r²SCAN+rVV10 run on (1 1 0) In₄LaPd surface (Cmcm, No. 63), 13.2 Å film finished: density of electronic states g(E) within roughly 0.2 eV on either side of the Fermi level = 0.403 states/eV per atom
HSE12s run on Co₂NiY₃ (P4/mmm, No. 123) finished: density of electronic states g(E) within roughly 0.2 eV on either side of the Fermi level = 0.451 states/eV per atom, spin polarization P close to the Fermi level = 24.77 %, maximum site-projected spin moment = 1.658 Bohr magnetons
vdW-DF2 run on Ge₂Mn₃SiZr₃, (101̄0)-oriented film, about 11 Å thick (on the ordered crystal's own axes), with Ga for the outermost Ge finished: density of electronic states g(E) within roughly 0.2 eV on either side of the Fermi level = 0.942 states/eV per atom, spin polarization P close to the Fermi level = -9.19 %, maximum site-projected spin moment = 2.743 Bohr magnetons
r²SCAN+SOC run on AgAu₃Sc₂ (P4mm, No. 99) finished: density of electronic states g(E) within roughly 0.2 eV on either side of the Fermi level = 0.339 states/eV per atom
PBEsol+SOC run on Ge₂NpPd₂ (I4/mmm, No. 139) finished: density of electronic states g(E) within roughly 0.2 eV on either side of the Fermi level = 1.586 states/eV per atom, maximum site-projected spin moment = 3.278 Bohr magnetons, highest atom-resolved orbital moment mL in absolute value = 3.760 Bohr magnetons
HSE12s run on (1 1 0) Fe₄NiPt surface (Pmmm, No. 47), 6.2 Å film finished: density of electronic states g(E) within roughly 0.2 eV on either side of the Fermi level = 0.272 states/eV per atom, spin polarization P close to the Fermi level = -18.84 %, maximum site-projected spin moment = 3.470 Bohr magnetons
GGA-PBEsol run on Zr4RhGe (I422), (100) surface, 9.8 Å film finished: density of electronic states g(E) within roughly 0.2 eV on either side of the Fermi level = 1.143 states/eV per atom
r²SCAN run on NbPt, (100)-oriented film, about 9 Å thick, with Ta for the outermost Nb finished: density of electronic states g(E) within roughly 0.2 eV on either side of the Fermi level = 1.006 states/eV per atom
r²SCAN+rVV10 run on Co2Sb3 (R-3c) finished: density of electronic states g(E) within roughly 0.2 eV on either side of the Fermi level = 0.778 states/eV per atom
MVS run on Pt2AgZn2, (100) film, about 7 Å thick (on the ordered crystal's own axes), with Pd for the outermost Pt finished: density of electronic states g(E) within roughly 0.2 eV on either side of the Fermi level = 0.310 states/eV per atom
HISS run on (112̄0) Ag₃Pt surface (R3̄m, No. 166), 5.6 Å film finished: density of electronic states g(E) within roughly 0.2 eV on either side of the Fermi level = 0.271 states/eV per atom
r²SCAN run on NbW3 (Fm-3m) finished: density of electronic states g(E) within roughly 0.2 eV on either side of the Fermi level = 0.389 states/eV per atom, mean magnitude of the group velocity on the Fermi surface = 7.969 10⁵ m/s